DFT results

We ran B2GP-PLYP-D3(BJ)//ωB97X-D3(BJ) on the gas-phase dissociative electron attachment e⁻ + IrCp(py) → Ir(py)⁻ (as loosely held pieces) + Cp (py: pyridine) (remark: not checked against measurements; a ground state's spin is unsure) and found that its thermochemical onset at 0 K is 4.96 eV. We ran HSE06-D3(BJ)//r²SCAN+rVV10 on the etch step (*Ge)(*GeH)(*Si)SiH + H(g) → (*Ge)(*GeH)SiH2 + *Si• (H• breaking the Si-Si back bond) on Si0.5Ge0.5(100)-(2×1), with one H on each dimer atom (at a site with one Si that starts bonded to H at 1.49, Si at 2.36, Ge at 2.40 and Ge at 2.45 Å, whose 2.36 Å bond breaks, 1.22 nm² cell) (remark: not checked against measurements; one random arrangement of the alloy) and found that its E_rxn (product minus isolated reactants) is -0.97 eV. When the gas-phase reaction GaBr3 + NH3 → GaBr2(NH2) + HBr is calculated with transition-state theory on CCSD(T)//ωB97M-V (remark: not checked against measurements; the saddle lies below the separated products; the barrier from the reactants' complex may be much higher), the lg(k′/s⁻¹) at 200 °C and 100 Pa coreactant partial pressure, pseudo-first-order is -2.7, the lg(k′/s⁻¹) at 300 °C and 100 Pa coreactant partial pressure, pseudo-first-order is -1.7 and the lg(k′/s⁻¹) at 400 °C and 100 Pa coreactant partial pressure, pseudo-first-order is -1.0. We ran B2GP-PLYP-D3(BJ)//ωB97X-D3(BJ) on the gas-phase dissociative electron attachment e⁻ + Al(iPr)Cl → AlCl⁻ + iPr (remark: not checked against measurements) and found that its thermochemical onset at 0 K is 0.97 eV. When substitutional lithium on the aluminum site in α-Al2O3 (lowest formation energy configuration for each q) is calculated with HSEsol (remark: not checked against measurements), the min eig(Pij), elastic dipole tensor, q = -2, EF − E_VBM = 0 (positive for expansion) is -4.0 eV, the middle eigenvalue of the elastic dipole tensor, charge state -2, EF at the valence band maximum (positive for lattice expansion) is 12.6 eV and the highest principal component of the elastic dipole tensor, P_max (charge state -2, Fermi level at the valence band maximum, positive for expansion of the host) is 12.6 eV. We ran r2SCAN meta-GGA on LaIrSi3 (I4mm, tetragonal) (crystal structure from r2SCAN) and found that its ρ₀λ product along a (constant mean free path approximation) is 19.8 ×10⁻¹⁶ Ω m², its (ρ₀λ)_c, constant mean free path is 18.0 ×10⁻¹⁶ Ω m² and its constant-mean-free-path ρλ (harmonic mean over the three principal axes) is 19.2 ×10⁻¹⁶ Ω m². When vacancy-compensated Sc-doped HfO2 (monoclinic, P21/c) with 12.5% Sc on cation sites and 3.12% vacancies on O sites (lattice-matched to the polar phase's (001) plane under -2% biaxial strain, own minimum-energy orientation, cation disorder from a single Hf28Sc4O62 SQS) is calculated with r²SCAN+rVV10, the monoclinic cell angle is 98.1 deg, the volume/cation is 33.25 Å³ and the σ∥ (mean in-plane stress, tensile positive) is -10.1 GPa. We ran DD-PBE0 on HSE06 geometries on the hydrogen interstitial complexed with substitutional zinc in Si-I (charge 0, spin 1/2, about C1 symmetry, nucleus: Si with 3 Si at 2.32 to 2.36 Å and 1 Zn at 2.37 Å, 4.0 Å from the atom with the most spin) (remark: probably depends on the cell's size) and found that its spin density integrated over the atom's Voronoi cell is 0.106 electrons.